First-principles data

We ran HSE06 on MgBeSe₂ in I4̄2d, No. 122 and found that its calculated VBM–CBM gap is 3.65 eV. We ran HSE06 on Ni₅Zn₃GaAs in Cm, No. 8 and found that its calculated VBM–CBM gap is 0.00 eV. We ran HSE06 on SrLaMgTaO₆ in P2₁, No. 4 and found that its calculated VBM–CBM gap is 5.88 eV. We ran HSE06 on YBiO4 in I41/a and found that its calculated VBM–CBM gap is 2.48 eV.